First-principles data

SrCa₈Sb₆ (strontium calcium antimonide) (R3̄, #148)
functional: r2SCAN+rVV10
hydrostatic pressure coefficient of the energy gap: -119 meV/GPa
theoretical change in band gap per unit volumetric strain: 3.69 eV
theoretical direct band gap deformation potential ∂Eg,dir/∂ln V: 3.40 eV
inverse volume compressibility: 31.0 GPa

Tl₃Y₂PuS₆ (thallium yttrium plutonium sulfide) (C2/m, #12)
functional: r2SCAN+rVV10
barycentre of the filled part of the Pu 5f band referenced to the valence band edge Ev: -0.57 eV
S 3p electron count per atom (filled states): 4.7
barycentre of the filled part of the S 3p band referenced to the valence band edge Ev: -2.86 eV

Ag₇Hf₆F₃₁ (silver hafnium fluoride) (R3̄, #148)
functional: r2SCAN
average QTAIM atomic volume of Ag: 18.4 Å^3
average QTAIM atomic volume of Hf: 9.1 Å^3
average QTAIM atomic volume of F: 11.6 Å^3

intermetallic NbNi₂Zn (Fm3̄m, #225)
functional: r2SCAN
mean atoms-in-molecules (AIM) charge on Nb: 1.19 e
mean atoms-in-molecules (AIM) charge on Ni: -0.61 e
mean atoms-in-molecules (AIM) charge on Zn: 0.03 e

intermetallic TiCoIr₂ (P4/mmm, #123)
functional: r2SCAN
largest sphere-integrated spin magnetisation: 1.59 μB

CaSrNF (R3m, #160)
functional: r2SCAN
bulk modulus B: 63 GPa

intermetallic Rh₂ZnSn₂ (P4/mbm, #127)
functional: r2SCAN
E_form: -0.35 eV/atom

K2Pd(SO4)2 (P-1)
functional: r2SCAN
hole effective mass at 2° from the a axis: 3.1 m0